Simulation summary

With HSE06 hybrid DFT, we obtain for an O_3≡Si• defect near the SiO2/Si(001) interface (model 2) (2.6 Å into the amorphous SiO2 from interface 1, total charge 0, reaction: Si• + H2S → Si-SH + H) (remark: one path at one site in one model; the bonds that change differ from those named; the released atom ends up bonded, not free; an end point may not be fully relaxed; not checked against measurements) a ΔEFS vs. DB⁰ + H2S(g) of -0.06 eV.